Computed values

Task: estimate the r2SCAN meta-GGA result for Li2AuGe (space group F-43m).
Answer: absorption of a small sphere in water (400 to 700 nm) 34 μm²/μm³ and absorption of a small sphere in water (700 to 1350 nm) 3.3 μm²/μm³